Computed values

DFT (PBE) run on Sc2InAlN4 (Cmmm) (remark: doubtful) finished: mean electronic relative permittivity = 10.11